## strontium palladium oxide (Sr₂Pd₃O₈) in C2/m, #12
r2SCAN meta-GGA results
electron mass parallel to the b-axis: 1.2 m_e
effective mass of electrons at an angle of 12° to the crystallographic a axis: 2.9 m_e
effective mass of electrons at an angle of 12° to the normal of the ab plane: 6.7 m_e

## chromium tin oxide (CrSnO₄) in C2/m, #12
r2SCAN+U results
elastic stiffness C11: 418 GPa
elastic stiffness C12: 4.4 GPa
elastic stiffness C13: 130 GPa
elastic stiffness C22: 451 GPa
elastic stiffness C23: 178 GPa
elastic stiffness C33: 469 GPa

## Ni₇AlAs₂Te₂ in I4/mmm, #139
r2SCAN meta-GGA results
Bader partial charge averaged over Ni sites: -0.24 e
Bader partial charge averaged over Al sites: 1.97 e
Bader partial charge averaged over As sites: -0.16 e
Bader partial charge averaged over Te sites: 0.00 e

## Hf₇B₆CN₂ in Cmmm, #65
r2SCAN meta-GGA results
wavelength of the reflectance dip: 580 nm
reflectance at the local minimum of the reflection spectrum: 47 %

## calcium silver protactinium sulfide (Ca₂AgPaS₅) in Cmc2₁, #36
r2SCAN+rVV10 results
Bader partial charge averaged over Ag sites: 0.31 e
Bader partial charge averaged over Ca sites: 1.53 e
Bader partial charge averaged over Pa sites: 2.33 e
Bader partial charge averaged over S sites: -1.14 e

## Ca-Au-Zn-Al compound CaAu₂ZnAl in I4̄m2, #119
r2SCAN meta-GGA results
formation energy: -0.61 eV/atom

## Pd-Pt-Au compound Pd₄Pt₂Au in C2/m, #12
r2SCAN meta-GGA results
spontaneous magnetization: 0.14 T
spin polarization of the density of states at the Fermi level: -25 %

## cadmium aluminum sulfide (CdAl₄S₇) in Pmn2₁, #31
r2SCAN + spin-orbit coupling results
r2SCAN-calculated gap including spin-orbit effects: 3.17 eV

## nickel palladium telluride (Ni₅PdTe₈) in F4̄3m, #216
HSE06 hybrid DFT results
largest absolute integrated magnetization in any Ni atomic sphere: 0.78 μ_B
largest absolute integrated magnetization in any Pd atomic sphere: 0.17 μ_B

## Y6Ga2Bi in Immm
r2SCAN meta-GGA results
magnetic moment: 0.00 Bohr magnetons per atom

## Ti4VIr5 in Pmmm
r2SCAN meta-GGA results
density of states at the Fermi level with spin-orbit coupling: 0.57 per eV per atom
cohesive energy Ec including the spin-orbit interaction: 6.37 eV/atom

## magnesium cobalt antimonide (MgCoSb) in R3̄m, #166
r2SCAN + spin-orbit coupling results
magnetic anisotropy constant K: -1.58 MJ/m³
magneto-crystalline anisotropy energy E_MCA: -0.53 meV per magnetic atom